Simulation summary

antiperovskite InTi3N, +4.5% uniaxial strain along [001] by MACE-MPA-0 (machine-learned potential) (remark: without LO-TO splitting) → highest optical phonon frequency at Γ 370 cm⁻¹
ordered Ge0.125Si0.875C [R3m, No. 160] by DFT-r2SCAN → volume per atom 10.5 Å³/atom
ordered Mg0.25Cd0.25Zn0.5Te [I-4, No. 82] by rev-vdW-DF2 (remark: doubtful: it includes the strain energy of another functional's geometry) → formation energy from the elements -0.52 eV per atom
ordered PSeBr0.75Cl0.25 [Cm, No. 8] by rVV10 → volume per atom 25.2 Å³/atom
Ga2AuZnBa [Imm2, No. 44] by PET-OMat-S (machine-learned potential) → volume per atom 23.3 Å³/atom
ordered ZnS0.25Se0.75 [P3m1, No. 156], at 4.5 GPa by DFT-HSE06 → calculated band gap E_g 2.70 eV
ZnCu2SiSeSTe2 [Cm, No. 8] by DFT-PBEsol → volume per atom 22.4 Å³/atom
Al2GaSb3 [Cmc2_1, No. 36] by DFT-r2SCAN → lowest q = 0 optical phonon frequency ν_opt (minus sign if imaginary) 45.59 cm⁻¹, κ_l,avg (300 K) 31.79 W/m·K, κ_l,avg (300 K, no isotope scattering) 32.41 W/m·K
calcium sulfide (CaS) [P6_3/mmc, No. 194], -1% uniaxial strain along [11-20] by rSCAN → calculated band gap E_g 3.02 eV [lab value: unstrained CaS (Fm-3m): band gap 4.41 eV]
In2Hf [P4/mmm, No. 123] by DFT-PBEsol (remark: doubtful: two programs disagree under PBEsol) → bulk resistivity at room temperature 16.4 μΩ·cm
Cd5S3Te2 [I-4m2] by Stillinger-Weber (force field) → isotropic shear modulus μ (Hill approximation) 28.06 GPa, modulus of elasticity (Hill average) 71.17 GPa, elastic stiffness constant C11 84.43 GPa, elastic stiffness constant C12 27.95 GPa, elastic stiffness constant C13 37.76 GPa, elastic stiffness constant C33 85.53 GPa
MnP-type nickel monosilicide, -2% uniaxial strain along [001] by DFT-PBEsol → DOS within ~0.2 eV of E_F 0.234 states/eV per atom, E_strain 2.146 meV per atom, uniaxial stress σ (positive in tension) -2.963 GPa
Mn4SSeTe2 [R3m] by DFT (LDA) → DOS within ~0.2 eV of E_F 0.771 states/eV per atom, spin polarization near the Fermi level -41.89 %, largest atomic spin magnetic moment 4.223 μB
palladium sulfide (PdS) [P4_2/mmc, No. 131] by DFT-r2SCAN → elastic stiffness constant C44 12.95 GPa, highest Γ-point phonon frequency of the simulation cell 413.0 cm⁻¹, ν_VRH 0.409, longitudinal acoustic velocity (polycrystalline average) 4.788 km/s, transverse sound velocity v_t of the polycrystalline aggregate 1.880 km/s, Debye temperature (elastic) 238.4 K
scheelite-type YVO4 [I41/a] by TM → formation energy from the elements -3.09 eV per atom
In3Al2AsSb4 [R3m], at 3 GPa by DFT-PBEsol → volume per atom 29.4 Å³/atom